Computed values

[GAM] Si13C in Imm2: energy of formation = 0.13 eV per atom
[GGA-PBEsol] tetragonal CaIr₂In₂ in I4/mmm: computed band gap = 0.00 eV